crystal; symmetry; case; method; absolute Seebeck coefficient S(T = 600 K) at doping level N = 1e+18 cm⁻³ [μV K⁻¹]; absolute Seebeck coefficient S(T = 600 K) at doping level N = 1e+19 cm⁻³ [μV K⁻¹]; absolute Seebeck coefficient S(T = 600 K) at doping level N = 1e+20 cm⁻³ [μV K⁻¹]
lutetium oxide (Lu2O3); No. 206; n-type carriers; r2SCAN + spin-orbit coupling; -480; -285; -114